First-principles data

- Ga₃Al₃N₅P (#8): PBEsol density of states within about 0.4 eV of the Fermi level 0.029 states/eV per atom
- Bi2Pd (Fm-3m), neutral Pd-on-Bi antisite, 24-atom cell: PBEsol density of states within about 0.4 eV of the Fermi level 0.475 states/eV per atom